Simulation summary

When RhPt3O5 in Pm is calculated with r2SCAN, the mass per unit volume is 11.43 g/cm³, the decomposition energy (negative if stable) is 69 meV per atom, the atomization energy per atom is 4.66 eV/atom and the N(EF) is 0.38 per eV per atom.

When Sc2Ca2O5 in P2_1/m is calculated with r2SCAN, the mass per unit volume is 3.77 g/cm³, the decomposition energy (negative if stable) is 31 meV per atom and the atomization energy per atom is 6.49 eV/atom.

We ran r2SCAN on Sr3TaO5 in P3 and found that its mass per unit volume is 6.06 g/cm³, its decomposition energy (negative if stable) is 63 meV per atom, its atomization energy per atom is 6.11 eV/atom and its N(EF) is 0.15 per eV per atom.

When La3Au4 in R-3 is calculated with r2SCAN, the mass per unit volume is 11.11 g/cm³, the decomposition energy (negative if stable) is -12 meV per atom, the atomization energy per atom is 4.54 eV/atom and the N(EF) is 0.72 per eV per atom.

We ran r2SCAN+U on W6Co7NiTl3Na9O32 in P1 and found that its mass per unit volume is 5.85 g/cm³ and its decomposition energy (negative if stable) is 48 meV per atom.

When Ga2LaP3 in Imm2 is calculated with r2SCAN+rVV10, the mass per unit volume is 4.51 g/cm³, the decomposition energy (negative if stable) is 69 meV per atom, the atomization energy per atom is 4.37 eV/atom and the N(EF) is 0.06 per eV per atom.

When Os3Zr5C in P4/mmm is calculated with r2SCAN, the mass per unit volume is 11.10 g/cm³, the decomposition energy (negative if stable) is 42 meV per atom, the atomization energy per atom is 7.34 eV/atom and the N(EF) is 0.48 per eV per atom.

When ZrZnBi2 in I4/mcm is calculated with r2SCAN+rVV10, the mass per unit volume is 9.95 g/cm³, the decomposition energy (negative if stable) is 224 meV per atom, the atomization energy per atom is 3.28 eV/atom and the N(EF) is 0.21 per eV per atom.